compound, symmetry, case, functional, remark, result
Pd2Si (palladium silicide), P-62m, Pd–Si vacancy pair, RPBE, "the same calculation in r2SCAN missed its lab check on diffusion in compounds; may depend on the cell's size; the crystal distorts easily, so it may depend on the cell", effective E_f of the defect in stoichiometric material at 300 °C 2.01 eV
the Ti adatom on Si-terminated C49 TiSi2(021), -, ideal cut, RPBE, "not checked against measurements; uses lower magnetic states in which it wasn't relaxed; another, rearranged cut of this plane is lower; this ideal face wouldn't be stable in equilibrium", effective energy of formation at 300 °C with respect to the bulk stoichiometric crystal 1.29 eV
Si atom adsorbed on the Si-terminated C49-ZrSi2(021) surface, -, top atoms shifted to the lowest form found in the cut's own cell, RPBE, not checked against measurements; uses lower magnetic states in which it wasn't relaxed, effective energy of formation at 300 °C with respect to the bulk stoichiometric crystal 0.21 eV
Al3Ni, Pnma, Ni on Al's site paired with one Al vacancy, r²SCAN, this method missed its lab check on diffusion in compounds; its lowest form is Ni vacancy plus 2 × Ni on Al's site, effective E_f of the defect in stoichiometric material at 300 °C 2.46 eV
Al atom adsorbed on the Al termination of CsCl-type RhAl(111), -, "ideal cut, lowest-energy termination", r²SCAN, not checked against measurements; this ideal face wouldn't be stable in equilibrium, effective energy of formation at 300 °C with respect to the bulk stoichiometric crystal -0.01 eV
Al vacancy on Al-terminated L12 Al3Sc(110), -, "ideal cut, lowest-energy termination", GGA-PBEsol, not checked against measurements, effective energy of formation at 300 °C with respect to the bulk stoichiometric crystal 0.42 eV
Pt2Si, I4/mmm, Si vacancy, RPBE, the same calculation in r2SCAN missed its lab check on diffusion in compounds, effective E_f of the defect in stoichiometric material at 300 °C 1.05 eV
Al2Y, Fd-3m, interstitial Al, GGA-PBEsol, not checked against measurements, effective E_f of the defect in stoichiometric material at 300 °C 3.67 eV
Mo vacancy on Al-terminated A15 Mo3Al(111), -, "ideal cut, lowest-energy termination", GGA-PBEsol, not checked against measurements; its lowest form is Al vacancy plus 2 × Al on Mo's site plus Mo on Al's site; this ideal face wouldn't be stable in equilibrium, effective energy of formation at 300 °C with respect to the bulk stoichiometric crystal -0.54 eV
Pt vacancy on Al-terminated fluorite PtAl2(111), -, "ideal cut, lowest-energy termination", GGA-PBEsol, not checked against measurements, effective energy of formation at 300 °C with respect to the bulk stoichiometric crystal 1.41 eV
RhSi (rhodium silicide), P2_13, Rh_i center, GGA-PBEsol, not checked against measurements, effective E_f of the defect in stoichiometric material at 300 °C 4.26 eV
the Si adatom on Si-terminated C40 NbSi2(10-10), -, top atoms shifted to the lowest form found in the cut's own cell, RPBE, not checked against measurements, effective energy of formation at 300 °C with respect to the bulk stoichiometric crystal 0.18 eV
Pt2Al3, P-3m1, substitutional Al on the Pt sublattice paired with a single Pt vacancy, RPBE, the same calculation in r2SCAN missed its lab check on diffusion in compounds, effective E_f of the defect in stoichiometric material at 300 °C 2.84 eV
Ru2Al3, I4/mmm, substitutional Ru on the Al sublattice paired with a single Al vacancy, r²SCAN, this method missed its lab check on diffusion in compounds; its lowest form is Ru vacancy plus 2 × Ru on Al's site; uses lower magnetic states in which it wasn't relaxed, effective E_f of the defect in stoichiometric material at 300 °C 3.75 eV
Al2La, Fd-3m, interstitial La, RPBE, not checked against measurements; its lowest form is La on Al's site plus Al interstitial, effective E_f of the defect in stoichiometric material at 300 °C 3.78 eV; E_bind for La on Al's site and Al interstitial (positive if bound) 0.81 eV
NiSi (nickel monosilicide), Pnma, Si_i center, GGA-PBEsol, not checked against measurements; its lowest form is Si on Ni's site plus Ni interstitial, effective E_f of the defect in stoichiometric material at 300 °C 2.88 eV; E_bind for Si on Ni's site and Ni interstitial (positive if bound) 0.83 eV